Computed values

Formula & Space group & System & Method & Remark & Result \\
\hline
O vacancy in a-InGaZnO₄ & - & simulation cell of 168 atoms, sample ID 5, Fermi level at the conduction band bottom, energies vs. ½O₂ & r2SCAN & a learned potential made the glass; not checked against measurements & min. E_f over sites (charge state 0) 2.82 eV \\
the reaction ZrCp2* → Zr(Cp)* + (Cp)* on Si-terminated ZrSi2(021) (axes c < a < b) & - & - & r²SCAN+rVV10//rev-vdW-DF2 & this method puts whole depositions too far uphill & reaction energy with each species adsorbed separately -0.20 eV \\
methylated a-SiO₂ slab modeling SiOCH, bearing 2.8 Si-CH₃ groups and 1.4 OH groups per nm² & - & reaction [C4H11O3Si]* + Ru(tmm)(CO)3 → [C4H11O3Si]Ru(tmm)(CO)2* + CO (Ru(tmm)(CO)3 = tricarbonyl(trimethylenemethane)ruthenium) at a full inhibitor layer of butyltrihydroxysilane (bound by Si(nBu)(OH)3 → SiC4H11O3* + H*; 2.8 per nm²), A = 1.45 nm², P = 10 Pa & transition-state theory on ωB97M-V//r²SCAN+rVV10 & not checked against measurements; one patch of a glass that a learned potential made; the slab may have a lower form; with estimated vibrations & Arrhenius desorption energy E_des of the gaseous product, T = 250 °C 0.11 eV; base-10 logarithm of the product desorption rate constant in s⁻¹ at 250 °C 12.9 \\
gaseous GaHMeCl & - & name: chlorohydrido(methyl)gallium & ωB97X-D3(BJ) & - & Ga–H interatomic distance (central atom to ligand) 1.555 Å; d(Ga–C) 1.950 Å; d(Ga–Cl) 2.158 Å; angle between the Ga–C and Ga–Cl bonds 115 degrees; angle between the Ga–C and Ga–H bonds 131 degrees; angle between the Ga–Cl and Ga–H bonds 114 degrees \\
bare Co(0001) & - & ordered monolayer of the carboxylic acid C5H10O2 (R-COOH → RCOO* + ½ H2, R = butyl), 5.44 molecules per nm², 2 per cell & rev-vdW-DF2 & - & number of gauche dihedrals in the tail chains 0 per cell; avg. no. of bonds to substrate 2 per molecule; bond length ⟨r(O_mol–Co_surf)⟩ 1.98 Å \\
Σ87 (11 -7 2)[11-2] symmetric tilt grain boundary in bcc Ta & - & - & PBEsol & not checked against measurements; may depend on the cell's size & W_sep 4.15 J/m² \\
gas-phase reaction InH3(PMe3) → InH3 + PMe3 & - & - & a collision-limit estimate on ωB97M-V//PBE0-D3(BJ) & not checked against measurements & log10(k∞,max/s⁻¹) at 200 °C 7.8; log10(k∞,max/s⁻¹) at 300 °C 9.4; log10(k∞,max/s⁻¹) at 400 °C 10.5 \\
the aqueous cleavage of the Ga-P bond of GaCl2(H2O)-PH2 (a cluster model of GaP) by OH⁻ & - & 3 further explicit waters, etchant at 1 mol/L, an alternative to the lowest path found, hydrolysis & LC-ωPBE-D3(BJ)/SMD//B3LYP-D4 & this method missed its lab check; the metal has fewer neighbors than in many solids, so may react far more easily than its film; the metal may hold too few waters; ωB97M-V's barriers on metals are below measured ones & activation free energy at 25 °C (largest rise from the reactants or any earlier minimum) 96.8 kJ/mol \\
gaseous Zr(SiH3)4⁺ & - & doublet, rearranged, cation of: tetrakis(silyl)zirconium & ωB97X-D3(BJ) & - & net Hirshfeld charge on the Zr atom 0.44 e; Hirshfeld spin population on the Zr atom 0.72 \\
a-InGaO (In:Ga = 2:1) & - & In atom (neighbours O at 2.15, 2.17, 2.21, 2.30, 2.42, 2.46 and 2.58 Å; nearest metal In at 3.08 Å; 4.04 Å from the defect) at an O vacancy (charge +1; the missing O was bonded to 4 In; nearest metals In at 1.9 Å, In at 2.1 Å, In at 2.3 Å, In at 2.5 Å and Ga at 3.4 Å) & LAK on r²SCAN geometries & not checked against measurements; a learned potential made the glass; it may ionize in a larger cell; the isotropic part lacks core polarization; this form is never the stable one in HSE06 & isotropic hyperfine interaction with the indium-115 nucleus 142 MHz; principal value of A(¹¹⁵In) with the smallest magnitude 141 MHz; second-strongest principal hyperfine coupling to the indium-115 nucleus 142 MHz; largest-magnitude eigenvalue of the In-115 hyperfine matrix 142 MHz \\
bare, unpassivated (10-10) AlN & - & surface N atom (bonded to 2 Al, and to Mo of the adsorbate; 0.1 Å above the adsorbate-free surface's top heavy atom) beside the adsorbed product of the step MoO2Cl2 → MoO2Cl* + Cl*, surface coverage 1.08 nm⁻² & r²SCAN on r²SCAN+rVV10 geometries & the product may have lower forms & ground-state Bader charge of N -1.71 e; atoms-in-molecules (AIM) charge on N with the core vacancy present and its charge counted -1.41 e \\
oxygen interstitial (O_i) in amorphous In-Ga oxide with In:Ga = 3:1 & - & charge -2, as an oxide ion, with O bonded to In at 2.09 Å, In at 2.13 Å, In at 2.23 Å, In at 2.32 Å & r2SCAN & a learned potential made the glass & highest harmonic vibrational frequency of the defect atoms (host fixed) 550 cm⁻¹; atoms-in-molecules (AIM) charge on that oxygen atom -1.30 e \\
aqueous cleavage of the Hf-O bond of Hf(OH)3-OZr(OH)3 (a cluster model of doped or mixed HfO2) by OH⁻ & - & with 3 extra water molecules treated explicitly, 1 mol L⁻¹ etchant, via hydrolysis & LC-ωPBE-D3(BJ)/SMD//B3LYP-D4 & this method missed its lab check; the change with temperature is unreliable; the metal has fewer neighbors than in many solids, so may react far more easily than its film; the metal may hold too few waters; ωB97M-V's barriers on metals are below measured ones; forms with a further bridge, which can be much lower, were left out & log10 of the pseudo-first-order Eyring rate constant per bond in s⁻¹ at 80 °C and 1 mol/L etchant 5.0 \\
zinc-blende InP & F-43m & S on P's site, charge +1, no free-carrier scattering & r²SCAN + T-matrix and Boltzmann transport & this method missed its lab check on dopants that give free carriers; the defect's scattering is probably a little low & κ_lat(300 K) at a defect concentration of 1×10¹⁷ cm⁻³ 64.2 W/m-K; lattice component of the thermal conductivity at 300 K with 1 × 10¹⁸ defects per cm³ 63.9 W/m-K; lattice thermal conductivity at 300 K for a defect concentration of 1 × 10¹⁹ cm⁻³ 61.0 W/m-K; lattice thermal conductivity at 300 K for a defect concentration of 1 × 10²⁰ cm⁻³ 45.7 W/m-K; κ_lat(300 K) at a defect concentration of 1×10²¹ cm⁻³ 22.5 W/m-K \\
amorphous Si₂₈B₂₄N₅₄C₈H₁₀ cell representing SiBCN with 8 at.% H & - & reaction Si-C + H2 → Si-H + H-C of one molecule with one Si-C bond, one representative 1.9 Å Si–C bond, first shell of attacked Si: 2 N + 2 C, of leaving C: 2 B + 2 Si at 95°, 115° and 130° from the bond, values for the reacted structure & r²SCAN+rVV10 & the glass is a bond-switching model & net charge on the attacked Si by Bader partitioning 2.90 e; net atomic charge of the leaving C from Bader analysis -1.93 e; AIM charge on the attacking hydrogen atom from the reactant molecule -0.67 e; net atomic charge of the transferred H from Bader analysis -0.04 e \\
2H-MoS2 & P63/mmc & Ce on Mo's site & r²SCAN+rVV10 with HSE06 band edges & a lower state may be missing; not checked against measurements & maximum stable charge state 0.00 e \\